compound & space group & system & functional & density of states within about 0.4 eV of the Fermi level [states/eV per atom] \\
\hline
4H-BaRuO$_3$ & - & zirconium at the ruthenium position, 1 in 8 & GGA-PBEsol & 0.560 \\
InGaAsBi & Pmm2, no. 25 & neutral missing bismuth atom, under +2.4% of biaxial strain in the (100) plane ({100} on the underlying tetragonal axes), 32-atom cell & RPBE+D3 & 0.206 \\